Calculated properties

Calculations on a sheet of Hf$_2$ZrSSe$_5$ in Cm (1 layer) with DFT-LDA (remark: doubtful) yield an electron affinity of 5.25 eV.